In<sub>6</sub>PAs<sub>5</sub> [Cm] / GFN1-xTB (tight binding) / Voigt–Reuss–Hill shear modulus 13.35 GPa / Young's modulus E in the Hill approximation 37.05 GPa / highest zone-center phonon frequency of the computed cell 323.1 cm⁻¹ / isotropic Poisson ratio (VRH) 0.388 / Vickers hardness (empirical model) 2.016 GPa / polycrystalline longitudinal sound velocity 3.658 km s⁻¹
VFe<sub>8</sub> [I4/mmm] / r2SCAN (remark: doubtful) / magnetic moment 1.98 μ_B/atom
UCu<sub>2</sub>Ge<sub>2</sub>(100) surface [I4/mmm], d<sub>slab</sub> = 7.9 Å / r2SCAN / work function φ 3.96 eV
RhPt<sub>2</sub>Cu<sub>2</sub>Ni<sub>3</sub> [C2/m] / r2SCAN+rVV10 / mean atomic volume 12.3 Å³ per atom